Calculations on CaPdAs2 [Cmcm] with r²SCAN yield a formation enthalpy of -0.79 eV/atom. Calculations on the sodium barium zirconium fluoride NaBaZr<sub>2</sub>F<sub>11</sub> [I4<sub>1</sub>/a] with r²SCAN yield a formation enthalpy of -4.01 eV/atom. With r²SCAN, we obtain for intermetallic V<sub>2</sub>Ga<sub>3</sub>Al<sub>4</sub> [C2/m] a formation enthalpy of -0.19 eV/atom. Calculations on intermetallic SrMg<sub>5</sub>Au<sub>3</sub> [Cmcm] with r²SCAN yield a formation enthalpy of -0.52 eV/atom. Calculations on LuOsPO [P4/nmm] with r²SCAN yield a formation enthalpy of -2.00 eV/atom. With r²SCAN, we obtain for Pb(N<sub>3</sub>)Br [Pnma] a formation enthalpy of -0.03 eV/atom. Calculations on CaPd2Ge2 [P4/nmm] with r²SCAN yield a formation enthalpy of -0.70 eV/atom. With r²SCAN, we obtain for the molybdenum iron phosphide MoFeP [P-62m] a formation enthalpy of -0.43 eV/atom. Calculations on the lanthanum cobalt indium germanide La<sub>2</sub>Co<sub>4</sub>InGe<sub>3</sub> [P-4m2] with r²SCAN yield a formation enthalpy of -0.37 eV/atom. Calculations on intermetallic VCoRh [Cm] with r²SCAN yield a formation enthalpy of -0.23 eV/atom. With r²SCAN, we obtain for SbP<sub>3</sub>O<sub>9</sub> [C222<sub>1</sub>] a formation enthalpy of -2.09 eV/atom. Calculations on the yttrium iridium silicide Y<sub>3</sub>Ir<sub>7</sub>Si<sub>4</sub> [C2/m] with r²SCAN yield a formation enthalpy of -1.03 eV/atom. With r²SCAN, we obtain for Cr2MnSi6 [C222] a formation enthalpy of -0.19 eV/atom. With r²SCAN, we obtain for intermetallic TaNi<sub>3</sub>Pt<sub>4</sub> [I4/mmm] a formation enthalpy of -0.40 eV/atom. With r2SCAN+rVV10, we obtain for (N<sub>2</sub>H<sub>5</sub>)<sub>2</sub>(C<sub>2</sub>N<sub>8</sub>) [P-1] a formation enthalpy of 0.01 eV/atom. Experiment gives BaSeO4 (Pnma) a formation enthalpy of -1146.4 kJ/mol (single crystal, 298.15 K). With r²SCAN, we obtain for BaSeO<sub>4</sub> (barium selenate) [I4<sub>1</sub>/a] a formation enthalpy of -1.85 eV/atom.